Task: estimate the r2SCAN+U+rVV10 result for Tl$_2$AgCuCl$_5$ (thallium silver copper chloride) in Cmc2$_1$, #36.
Answer: formation energy -0.87 eV/atom

Q: What does r²SCAN give for intermetallic CaRh$_3$Sn$_2$ in P6/mmm, #191?
A: The formation energy is -0.57 eV/atom.

Q: What does r2SCAN+rVV10 give for NH$_4$InI$_3$ in Pmm2, #25?
A: The formation energy is -0.48 eV/atom.

Q: What does r²SCAN give for intermetallic Ca$_2$PdZn$_7$ in P$\bar{4}$m2, #115?
A: The formation energy is -0.33 eV/atom.

When NaN3 (R-3m) is measured, the formation enthalpy is 22 kJ/mol (298 K).
Q: What does r²SCAN give for NaN$_3$ (sodium nitride) in R$\bar{3}$m, #166?
A: The formation energy is -0.13 eV/atom.

Q: What does r²SCAN give for MnNiSi2 in P21?
A: The formation energy is -0.39 eV/atom.

Task: estimate the r²SCAN result for intermetallic Y$_2$Rh$_3$PtGa$_4$ in P$\bar{4}$m2, #115.
Answer: formation energy -0.91 eV/atom

Q: What does r²SCAN give for La2YAl2 in P4/mbm?
A: The formation energy is -0.33 eV/atom.

Q: What does r²SCAN give for Pd$_2$AuO$_4$ (palladium gold oxide) in I4$_1$/a, #88?
A: The formation energy is -0.43 eV/atom.

Task: estimate the r²SCAN result for MoPt5 in Cmmm.
Answer: formation energy -0.21 eV/atom

Q: What does r²SCAN give for intermetallic YPdZnGa$_2$ in I$\bar{4}$m2, #119?
A: The formation energy is -0.68 eV/atom.

Task: estimate the r2SCAN+rVV10 result for Cs$_3$ScNp$_2$S$_6$ (cesium scandium neptunium sulfide) in C2/m, #12.
Answer: formation energy -1.94 eV/atom